Computed values

The (100) face of SnIr₂U₂ (P4/mbm) (11.4 Å thick) was studied in rVV10, where its E_surf equals 1.8 J/m2. The (100) face of Ag₈Sc (I4/mmm) (8.6 Å thick) was studied in HSEsol (remark: doubtful: it includes the strain energy of another functional's geometry), where its E_surf equals 1.1 J/m2. The (100) face of Ni₂Zr₂Sc (P4/mbm) (7.3 Å thick) was studied in HSE (remark: doubtful: it includes the strain energy of another functional's geometry), where its E_surf equals 1.7 J/m2. Within r2SCAN+D3(BJ)-ATM, the (112̄0) face of ZnSiO₃ ilmenite (9.5 Å thick) (remark: doubtful: it includes the strain energy of another functional's geometry) is found to have an E_surf of 1.5 J/m2. Within DFT-LDA, the (100) face of LaCN₂F (Cmcm) (3.8 Å thick) (remark: doubtful: it includes the strain energy of another functional's geometry) is found to have an E_surf of 0.6 J/m2. Within HSE03, the (110) face of Zr₄Hf₄Sc₃ (Immm) (7.7 Å thick) (remark: doubtful: it includes the strain energy of another functional's geometry) is found to have an E_surf of 1.6 J/m2. Within DFT-LDA, the (110) surface of FeNi2 (I4/mmm) (8.7 Å film) (remark: doubtful: it includes the strain energy of another functional's geometry) is found to have an E_surf of 2.9 J/m2. Within r²SCAN, the (100) surface of Cs2CaCl2I2 (I4/mmm) (10.8 Å film) is found to have an E_surf of 0.2 J/m2. The (010) face of AuPd₅ (C2/m) (8.3 Å thick) was studied in GGA-PBEsol, where its E_surf equals 1.9 J/m2. Within r²SCAN, the (100) face of Zr₄N₃ (I4/mmm) (6.8 Å thick) is found to have an E_surf of 1.6 J/m2. The (110) surface of Zr2TiAu (P4/mmm) (4.4 Å film) was studied in r²SCAN, where its E_surf equals 1.6 J/m2. Within HSE, the (001) face of CuBa₂P₂O₈ (C2/m) (6.6 Å thick) (remark: not the ground state) is found to have an E_surf of 0.3 J/m2. The (112̄0) face of YCaTeSe (R3m) (8.4 Å thick) was studied in GGA-PBEsol, where its E_surf equals 0.8 J/m2. Within BEEF-vdW, the (101̄0) face of In₃Ir₂Sc₃ (P6̄2m) (6.4 Å thick) (remark: doubtful: it includes the strain energy of another functional's geometry) is found to have an E_surf of 1.5 J/m2. Within DFT-LDA, the (010) face of Bi₂AgSe₃Cl (P2₁/m) (10.2 Å thick) (remark: doubtful: it includes the strain energy of another functional's geometry) is found to have an E_surf of 0.5 J/m2. Within EAM (force field), the (100) surface of AgAl (P4/nmm) (4.3 Å film) is found to have an E_surf of 1.1 J/m2. Within r2SCAN+SOC, the (101̄0) face of InTi₂N MAX phase (5.3 Å thick) (remark: doubtful: it includes the strain energy of another functional's geometry) is found to have an E_surf of 2.1 J/m2. The (10-10) surface of BaY2S3 (P-3m1) (3.4 Å film) was studied in GGA-PBEsol, where its E_surf equals 1.3 J/m2. The (001) face of ZnNiAs (P4/nmm) (16.6 Å thick) was studied in HSE (remark: doubtful: it includes the strain energy of another functional's geometry), where its E_surf equals 1.0 J/m2. The (001) face of Ga₅Au₂ (C2/c) (7.4 Å thick) was studied in r²SCAN, where its E_surf equals 0.5 J/m2. The (112̄0) face of AuMn₄C₂As (P6̄m2) (7.4 Å thick) was studied in r2SCAN+rVV10 (remark: doubtful: it includes the strain energy of another functional's geometry), where its E_surf equals 1.8 J/m2. Within AM05, the (100) surface of Na2LiPSe4 (I-4) (10.7 Å film) (remark: doubtful: it includes the strain energy of another functional's geometry) is found to have an E_surf of 0.2 J/m2. The (110) face of WAs₂ (Cmc2₁) (12.6 Å thick) was studied in HSE (remark: doubtful: it includes the strain energy of another functional's geometry), where its E_surf equals 1.9 J/m2. Within GGA-PBEsol, the (100) face of ordered In₀.₈Ga₀.₂P (I4̄m2) (8.2 Å thick) is found to have an E_surf of 0.7 J/m2. Within MS-PBEl, the (100) face of InIr₂Hf (I4/mmm) (8.6 Å thick) (remark: doubtful: it includes the strain energy of another functional's geometry) is found to have an E_surf of 2.1 J/m2. The (110) surface of MgZrIrIn (F-43m) (6.9 Å film) was studied in GGA-PBEsol, where its E_surf equals 1.6 J/m2. The (110) surface of Tl4InBr5 (I4/m) (14.6 Å film) was studied in SCAN+rVV10 (remark: doubtful: it includes the strain energy of another functional's geometry), where its E_surf equals 0.2 J/m2. The (0001) face of Zr₃NO (R3̄) (5.2 Å thick) was studied in MACE-MPA-0 (machine-learned potential), where its E_surf equals 1.4 J/m2. The (010) face of RhSr₂BaO₅ (Immm) (5.9 Å thick) was studied in HSE (remark: doubtful: it includes the strain energy of another functional's geometry), where its E_surf equals 1.2 J/m2. Within SCAN+rVV10, the (100) face of SnHf₈ (I4/mmm) (9.5 Å thick) (remark: doubtful: it includes the strain energy of another functional's geometry) is found to have an E_surf of 2.3 J/m2. The (101̄0) face of ZnCaO₂ (P3₁21) (6.3 Å thick) was studied in GGA-PBEsol, where its E_surf equals 1.0 J/m2. The (101) face of RhIrTi₄ (P4/mmm) (8.7 Å thick) was studied in HSEsol+SOC (remark: doubtful: it includes the strain energy of another functional's geometry), where its E_surf equals 2.8 J/m2.